First-principles data

We ran MVS on MgIn$_2$N (P6$_3$/mmc) (remark: doubtful) and found that its density of states within about 0.2 eV of the Fermi level is 0.207 states/eV per atom.

We ran DFT (r2SCAN) on YHfIr$_2$ (P4/mmm) and found that its density of states within about 0.2 eV of the Fermi level is 0.614 states/eV per atom and its mean Fermi velocity is 4.172 10⁵ m/s.